Calculated properties

CdF6HgNa (space group No. 7) / r2SCAN shifted to the HSE06 gap / n(0): 1.89 / electronic part of the relative permittivity (ε_el): 3.56 / real refractive index (589 nm): 2.34 / zero-frequency electronic birefringence Δn(0): 0.158 / birefringence at 589 nm: 0.478 / direct absorption onset at α = 1 μm⁻¹: 1.88 eV
CLaPRu2 (space group No. 63) / r2SCAN / lanthanum electric field gradient (V_zz): -5.02 ×10²¹ V/m² / asymmetry parameter of the electric field gradient at La: 0.60 / magnitude of the La quadrupole coupling constant: 25.0 MHz / highest nuclear quadrupole resonance frequency of lanthanum: 5.16 MHz / ruthenium electric field gradient (V_zz): 4.44 ×10²¹ V/m² / asymmetry parameter of the electric field gradient at Ru: 0.80
C2H4CdCl2N4 (space group No. 14) / HSE06 / calculated minimum direct band gap: 5.72 eV / calculated E_g^SOC: 5.68 eV
Pr(HCO2)3 (space group No. 160) / r2SCAN / effective hole mass along the crystallographic c axis: 0.80 mₑ
Ag2BaGeSSe3 (space group No. 1) / r2SCAN+rVV10 / conduction-band effective mass at 11° from [110]: 0.39 mₑ / conduction-band effective mass at 12° from [101]: 0.42 mₑ / conduction-band effective mass at 14° from [1−1−1]: 0.51 mₑ
In6ICl5 (space group C2/m) / r2SCAN+rVV10 / formation enthalpy: -0.86 eV per atom
C3In3Nb4V2 (space group No. 15) / r2SCAN / vanadium electric field gradient (V_zz): 1.57 ×10²¹ V/m² / asymmetry parameter of the electric field gradient at V: 0.34 / magnitude of the V quadrupole coupling constant: 1.98 MHz / highest nuclear quadrupole resonance frequency of vanadium: 0.419 MHz
AgTaTeO6 (space group P-31c) / r2SCAN / average Ag Bader charge: 0.79 e / average Ta Bader charge: 3.01 e / average Te Bader charge: 3.41 e / average O Bader charge: -1.20 e
C4H17N8O4PS2 (space group P-1) / r2SCAN+rVV10 shifted to the HSE06 gap / n(589 nm) at 22° from c: 1.67 / refractive index at 589 nm for light polarized at 54° to b: 1.78 / refractive index at 589 nm in a direction 37° from the a axis: 1.88
Cu3Pt2Zn8 (space group No. 12) / r2SCAN / calculated E_g^SOC: 0.00 eV
AlMo5Nb6 (space group No. 71) / r2SCAN / volume-normalised absorption cross-section of a small spherical particle in water over 400–700 nm: 10 μm²/μm³ / volume-normalised absorption cross-section of a small spherical particle in water over 700–1350 nm: 3.1 μm²/μm³
RbS3SnTl (space group No. 63) / r2SCAN+rVV10 / m_e*: 0.59 mₑ
C2H2BrN3 (space group No. 61) / r2SCAN+rVV10 / density-of-states mass of conduction electrons: 6.2 mₑ / effective conduction band density of states (300 K): 3.8e+20 cm^-3 / energy separation between the two lowest conduction bands: 0.00 eV / effective hole mass: 3.8 mₑ / DOS effective mass m*_DOS (holes): 3.8 mₑ / N_v at 300 K: 1.9e+20 cm^-3
Ba3Ta2O7 (space group I4/mmm) / r2SCAN / volume-normalised absorption cross-section of a small spherical particle in water over 400–700 nm: 7.6 μm²/μm³ / volume-normalised absorption cross-section of a small spherical particle in water over 700–1350 nm: 44 μm²/μm³
AlAu4Ba2Si3 (space group No. 115) / r2SCAN / CIELAB lightness: 76 / CIELAB a*: 2 / CIELAB b*: 1 / colour coordinate C* (CIELAB): 2
MoSe4Ta (space group No. 187) / r2SCAN+rVV10 / Ta 5d contribution to N(E_F) in states per eV per Ta atom: 0.96 / Mo 4d contribution to N(E_F) in states per eV per Mo atom: 0.073 / Se 4p contribution to N(E_F) in states per eV per Se atom: 0.086
BaGaMg3 (space group No. 11) / r2SCAN / modulus of rigidity: 18.7 GPa / Young's modulus of elasticity: 46.0 GPa / Poisson's coefficient ν: 0.23 / mass density: 3.35 g cm⁻³ / bulk modulus of elasticity: 27.2 GPa / universal elastic anisotropy (A_U): 1.9
Li5RuO5 (space group C2/m) / HSE06 / calculated minimum direct band gap: 2.84 eV
Zr5Ru4In (space group P4/mmm), 99Ru Mössbauer spectrum / r2SCAN / average Mössbauer isomer shift (IS) referenced to ruthenium metal: -0.02 mm/s
In3Sc3Te8U (space group No. 166) / r2SCAN+rVV10 / Sc 3d contribution to N(E_F) in states per eV per Sc atom: 0.16 / In 5s contribution to N(E_F) in states per eV per In atom: 0.095 / In 5p contribution to N(E_F) in states per eV per In atom: 0.020 / U 6d contribution to N(E_F) in states per eV per U atom: 0.046 / U 5f contribution to N(E_F) in states per eV per U atom: 2.05 / Te 5s contribution to N(E_F) in states per eV per Te atom: 0.004
AgS3Ta (space group No. 11) / r2SCAN+rVV10 / formation enthalpy: -0.76 eV per atom
BaCaO12P4 (space group No. 14) / r2SCAN / energy separation between the two highest valence bands: 0.00 eV
Au3Cu (space group No. 139) / r2SCAN / Re ε_r at 633 nm wavelength: -8.9 / imaginary part of the relative permittivity at 633 nm: 6.4
CuSi3Y2 (space group No. 69) / r2SCAN / interband contribution to ε_2 at 0.5 eV: 45 / interband contribution to ε_2 at 0.75 eV: 15 / interband contribution to ε_2 at 1 eV: 12 / interband contribution to ε_2 at 1.25 eV: 16 / interband contribution to ε_2 at 1.5 eV: 20 / interband contribution to ε_2 at 2 eV: 27